Simulation summary

Compound & Symmetry & Case & Theory & Remark & Vacuum work function [eV] \\
\hline
ScZrN2(110) surface & #123 & 9.0-Å-thick slab & r2SCAN & doubtful & 2.0 \\
CaYPt2(110) surface & #38 & 10.0-Å-thick slab & HSE12s & - & 3.2 \\